Calculated properties

| Crystal | Space group | Case | Method | Work function [eV] |
|---|---|---|---|---|
| Hf4CuSi4 (20-1) surface | #12 | - | r2SCAN meta-GGA | 4.49 |
| Y3N2 (01-18) surface | #166 | - | r2SCAN meta-GGA | 2.32 |
| Ga2Sb2Te5 (0001) surface | #164 | - | r2SCAN+rVV10 | 4.97 |
| TiWCu | P4/nmm | (103) surface | r2SCAN meta-GGA | 4.49 |